First-principles data

Within r²SCAN+U, Fe2BaF8 (C2) is found to have a principal EFG component Vzz at the Ba site of 1.10 ×10²¹ V/m², a quadrupole asymmetry parameter for barium of 0.63, a magnitude of CQ(Ba) of 6.25 MHz, a Ba NQR frequency ν_NQR (highest line) of 3.32 MHz, a principal EFG component Vzz at the Fe site of 2.71 ×10²¹ V/m² and a quadrupole asymmetry parameter for iron of 0.52.

Within r²SCAN+U, FeV2O4 (C2/c) is found to have a 3d orbital population per Fe atom (occupied states) of 6.2, a DOS-weighted average of E − E_VBM over occupied Fe 3d states of -3.86 eV, a 3d orbital population per V atom (occupied states) of 3.1, a DOS-weighted average of E − E_VBM over occupied V 3d states of -2.63 eV, a 2p orbital population per O atom (occupied states) of 5.1 and a DOS-weighted average of E − E_VBM over occupied O 2p states of -4.86 eV.